Calculated properties

- BeZnTe₂ (P3m1), (11-20) face, t_film = 8.2 Å: HSE06 γ_surf 0.24 J/m2
- BaAl2Ti2O8 (P-3), (10-11) surface, 8.2 Å film: r²SCAN γ_surf 0.84 J/m2